Calculated properties

According to transition-state theory on HSE06-D3(BJ)//r2SCAN+rVV10 (no better than guessing on published processes), the initial uptake of Si3H8 with no inhibitor on (2×1)-reconstructed Si$_{0.5}$Ge$_{0.5}$(100) with every dimer atom capped by one H, versus a-SiO$_{2}$ bearing 4.1 OH nm⁻² (precursor supplied at 10 Pa) (remark: r2SCAN+rVV10 missed its lab check on sticking probabilities; first steps on ideal surfaces, not a film's selectivity; one patch of a glass that a learned potential made; the slab has a lower form; this approach missed its lab check on selectivity) has a log10 of the uptake rate on H-terminated SiGe over that on SiO$_{2}$ at 400 °C of -2.0, a log10 of the uptake rate on H-terminated SiGe over that on SiO$_{2}$ at 500 °C of -1.6 and a log10 of the uptake rate on H-terminated SiGe over that on SiO$_{2}$ at 600 °C of -1.3.